Calculated properties

ordered MgZr0.5Ti0.5, (110)-cut slab, t ≈ 8 Å, outermost Mg atoms replaced with Li / hybrid DFT (HSE06) / computed bandgap: 0.00 eV
YCu2Ga2 in P4/nmm / DFT (LDA) / computed bandgap: 0.00 eV
(101)-oriented Mg2NbPd3 surface in P4/mmm, 11.3 Å thick film / DFT (r2SCAN) / computed bandgap: 0.00 eV
(101)-oriented SrRhGa surface in P4/nmm, 11.2 Å thick film / hybrid DFT (HSE06) / computed bandgap: 0.00 eV